DFT results

Compound & Space group & Functional & Remark & Bulk modulus B [GPa] & lab value \\
\hline
Mg$_4$Sn$_3$GeN$_8$ & P1 & PET-OMAD-S (machine-learned potential) & - & 132 & - \\
MgRu$_2$Sn$_2$ & P4/mbm & GGA-PBEsol & - & 148 & - \\
CsRbOsO$_4$ & I$\bar{4}$ & MACE-MPA-0 (machine-learned potential) & - & 18 & - \\
In$_2$Al$_2$GaP$_3$S$_3$ & Pmm2 & PET-MAD-S 1.6 (machine-learned potential) & - & 49 & - \\
Mg4IrRh3 & R-3m & SevenNet-l3i5 (machine-learned potential) & - & 133 & - \\
SiGe$_4$C$_3$ & I$\bar{4}$2m & PET-OMAD-S+D3(BJ) (machine-learned potential) & - & 145 & - \\
GeS$_2$ & P2$_1$/c & DFT-LDA & - & 21 & GeS2 (amorphous): bulk modulus 13.5 GPa \\
In5Cl3I2 & C2/m & PET-OMat-S (machine-learned potential) & - & 13 & - \\
Ca$_3$ZnN & Pm$\bar{3}$m & PET-MAD-S 1.6 (machine-learned potential) & - & 46 & - \\
CoPtCu$_{12}$ & R$\bar{3}$ & MACE-MPA-0 (machine-learned potential) & not the ground state & 141 & - \\
SnZnSe$_2$ & P6$_3$mc & SevenNet-l3i5+D3(BJ) (machine-learned potential) & - & 26 & - \\
Y6MoO12 & R-3 & GGA-PBEsol & - & 154 & - \\
AgSbS2 & Pnma & PET-OMAD-S (machine-learned potential) & - & 43 & - \\
Ir$_6$NiGa$_5$ & Immm & PET-OMat-S (machine-learned potential) & - & 221 & - \\
Be$_2$Ge$_2$PSbAs$_2$ & C2 & GAM & - & 61 & - \\
Ir$_3$Co$_4$Pt & P4mm & PET-OMat-S (machine-learned potential) & - & 228 & - \\
NaLa$_2$TlSe$_3$S & Pm & GGA-PBEsol & - & 39 & - \\
Y$_3$Ga$_2$SnGe & Cm & HSE & - & 75 & - \\
LiNi$_2$Cu$_9$ & P$\bar{3}$m1 & HSE & - & 123 & - \\
Ag3Te2 & P-421m & PET-OMAD-S (machine-learned potential) & - & 53 & - \\
In$_3$GaTeSeS$_2$ & Pm & r²SCAN & doubtful: it relaxed to a cell whose proportions differ from the given one's by over 8% & 19 & - \\
NaAcPo$_2$ & R$\bar{3}$m & PET-MAD-S 1.6 (machine-learned potential) & - & 22 & - \\
TiCo$_6$Sn$_6$ & P6/mmm & SevenNet-0 (machine-learned potential) & - & 141 & - \\
Zr5TeS3 & Cm & PET-OMat-S (machine-learned potential) & - & 80 & - \\